Calculated properties

According to r²SCAN+rVV10, a single Ta adatom on Ru(0001), with a quarter layer of O in hcp hollows (2×2) (including reactions with the surface) (remark: this method missed its lab check; it reacts with the surface, and a lower structure may well be missing; the slab's magnetism may be an artefact) has an adatom adsorption energy vs. free atom, sign chosen so that positive means bound of 8.68 eV.